Computed values

* InFe6La12 [Im-3, no. 204]: DFT-r2SCAN nearest neighbours (Fe–Fe) 2.23 Å, nearest neighbours (La–Fe) 2.90 Å, nearest neighbours (La–In) 3.69 Å
* AmRb6O6 [R-3, no. 148]: DFT-r2SCAN nearest neighbours (Am–O) 2.11 Å, nearest neighbours (Rb–O) 2.73 Å
* La3Ir2Ge4 [C2/m]: DFT-r2SCAN nearest neighbours (Ir–Ge) 2.46 Å, nearest neighbours (La–Ge) 3.08 Å
* Zn5NiY2 [Cmcm, no. 63]: DFT-r2SCAN nearest neighbours (Ni–Zn) 2.41 Å, nearest neighbours (Zn–Zn) 2.48 Å, nearest neighbours (Y–Ni) 2.95 Å, nearest neighbours (Y–Zn) 2.96 Å
* C14H13BrN2O2S [P-1, no. 2]: r2SCAN+rVV10 nearest neighbours (H–N) 1.03 Å, nearest neighbours (C–H) 1.08 Å, nearest neighbours (C–N) 1.28 Å, nearest neighbours (C–C) 1.38 Å, nearest neighbours (O–S) 1.43 Å, nearest neighbours (C–Br) 1.90 Å
* Sr2BiZnO5 [Cmc21]: DFT-r2SCAN nearest neighbours (Zn–O) 1.93 Å, nearest neighbours (Bi–O) 2.23 Å, nearest neighbours (Sr–O) 2.48 Å
* La2Ni4AuAs3 [P-4m2]: DFT-r2SCAN nearest neighbours (Ni–As) 2.35 Å, nearest neighbours (Ni–Au) 2.47 Å, nearest neighbours (La–Ni) 3.14 Å
* CsAuSiS3 [C2/m]: r2SCAN+rVV10 nearest neighbours (Si–S) 2.10 Å, nearest neighbours (Au–S) 2.30 Å, nearest neighbours (Cs–S) 3.61 Å
* AlRuW [Cmcm, no. 63]: DFT-r2SCAN nearest neighbours (Ru–Al) 2.62 Å, nearest neighbours (W–W) 2.62 Å
* Co3Mg2As [R-3m, no. 166]: DFT-r2SCAN nearest neighbours (Co–As) 2.38 Å, nearest neighbours (Mg–Co) 2.78 Å
* YSm2CeN4 [P2/m, no. 10]: DFT-r2SCAN nearest neighbours (Ce–N) 2.47 Å, nearest neighbours (Y–N) 2.47 Å, nearest neighbours (Sm–N) 2.53 Å
* Ga5CoYb [P4/mmm, no. 123]: DFT-r2SCAN nearest neighbours (Co–Ga) 2.44 Å, nearest neighbours (Ga–Ga) 2.57 Å, nearest neighbours (Yb–Ga) 2.93 Å
* elpasolite CuKCs2F6: DFT-r2SCAN nearest neighbours (Cu–F) 1.90 Å, nearest neighbours (K–F) 2.57 Å, nearest neighbours (Cs–F) 3.18 Å
* NbGaSrO5 [C2/c, no. 15]: DFT-r2SCAN nearest neighbours (Ga–O) 1.84 Å, nearest neighbours (Nb–O) 1.96 Å, nearest neighbours (Sr–O) 2.48 Å
* CrNbS4 [P2/m]: r2SCAN+rVV10 nearest neighbours (Cr–S) 2.40 Å, nearest neighbours (Nb–S) 2.43 Å
* B3N3H3F3 [R-3c, no. 167]: r2SCAN+rVV10 nearest neighbours (N–H) 1.01 Å, nearest neighbours (B–F) 1.35 Å
* Sn7Pd4Sr3 [C2/m, no. 12]: DFT-r2SCAN nearest neighbours (Pd–Sn) 2.70 Å, nearest neighbours (Sr–Pd) 3.30 Å, nearest neighbours (Sr–Sn) 3.32 Å
* Np2CeCs2S6 [C2/m, no. 12]: r2SCAN+rVV10 nearest neighbours (Np–S) 2.76 Å, nearest neighbours (Ce–S) 2.85 Å, nearest neighbours (Cs–S) 3.51 Å
* Zn2PbF6 [P-31m, no. 162]: DFT-r2SCAN nearest neighbours (Zn–F) 2.03 Å, nearest neighbours (Pb–F) 2.48 Å
* RbBrF2 [R-3m]: DFT-r2SCAN nearest neighbours (Br–F) 1.98 Å, nearest neighbours (Rb–F) 2.83 Å
* Pt2PdBa [R-3m, no. 166]: DFT-r2SCAN nearest neighbours (Pd–Pt) 2.71 Å, nearest neighbours (Ba–Pd) 3.20 Å, nearest neighbours (Ba–Pt) 3.21 Å
* Mg8IrZn2 [Imm2]: DFT-r2SCAN nearest neighbours (Mg–Ir) 2.67 Å, nearest neighbours (Mg–Zn) 2.73 Å
* Cd2SbP2I [C2/c]: r2SCAN+rVV10 nearest neighbours (P–P) 2.19 Å, nearest neighbours (Sb–P) 2.53 Å, nearest neighbours (Cd–P) 2.57 Å, nearest neighbours (Cd–I) 3.00 Å
* C18H12N6 [P-1]: r2SCAN+rVV10 nearest neighbours (C–H) 1.08 Å, nearest neighbours (C–N) 1.33 Å
* Rb2MnTiS4 [Fddd]: r2SCAN+rVV10 nearest neighbours (Ti–S) 2.27 Å, nearest neighbours (Mn–S) 2.36 Å, nearest neighbours (Rb–S) 3.51 Å
* C19H3Cl9N2S2 [P-1, no. 2]: r2SCAN+rVV10 nearest neighbours (C–H) 1.09 Å, nearest neighbours (C–N) 1.30 Å, nearest neighbours (C–C) 1.38 Å, nearest neighbours (C–Cl) 1.71 Å, nearest neighbours (C–S) 1.73 Å
* Zn3La7N2 [Cmmm, no. 65]: DFT-r2SCAN nearest neighbours (La–N) 2.46 Å, nearest neighbours (La–Zn) 3.37 Å
* C12H17IO3 [P2_1, no. 4]: r2SCAN+rVV10 nearest neighbours (H–O) 0.98 Å, nearest neighbours (C–H) 1.09 Å, nearest neighbours (C–O) 1.22 Å, nearest neighbours (C–C) 1.33 Å, nearest neighbours (C–I) 2.24 Å
* AmCuS2 [P2_1/c, no. 14]: DFT-r2SCAN nearest neighbours (Cu–S) 2.30 Å, nearest neighbours (Am–S) 2.80 Å
* OsF5 [P21/c]: r2SCAN+rVV10 nearest neighbours (Os–F) 1.83 Å
* C6H4ClIO2S [P2_1/c, no. 14]: r2SCAN+rVV10 nearest neighbours (C–H) 1.08 Å, nearest neighbours (C–C) 1.39 Å, nearest neighbours (O–S) 1.43 Å, nearest neighbours (S–Cl) 2.06 Å, nearest neighbours (C–I) 2.09 Å
* FeNb3 [P2_1/m, no. 11]: DFT-r2SCAN nearest neighbours (Nb–Fe) 2.46 Å